Computed values

Formula & Symmetry & Case & Functional & Remark & Result \\
\hline
PtNi6Zn2 & C2/m & (100) slab, 11.3 Å film & MACE-MPA-0 (machine-learned potential) & - & surface energy 2.02 J/m2 \\
In2AlAs3 & C222_1 & (110) slab, 5.6 Å film & HSE06 & doubtful: the cells may differ in a second way, such as a distortion that only some of them made, so their differences needn't come from the stated change & ionization potential 4.74 eV \\
Fe3Co2Ni & P4mm & (110) surface, 5.2 Å film & r2SCAN & - & magnetic moment 2.19 μB/atom \\
Nb6TeS & Pm-3 & - & vdW-DF3-opt2 & - & volume 17.2 Å³/atom \\